DFT results

We ran HSE06 on the point defect Vac_O in melt-quenched amorphous O-Si (33.3 at.% Si, balance O) (averaged over sites) (remark: this method failed its lab check; a learned potential made the glass; HSE06 spreads holes too much in silica) and found that its (2+/+) thermodynamic transition level above the valence band edge is 3.18 eV, its (2+/+) thermodynamic transition level below the conduction band edge is 4.31 eV, its (+/0) thermodynamic transition level above the valence band edge is 1.93 eV, its (+/0) thermodynamic transition level below the conduction band edge is 5.56 eV, its (-/2-) thermodynamic transition level above the valence band edge is 7.08 eV and its (-/2-) thermodynamic transition level below the conduction band edge is 0.41 eV.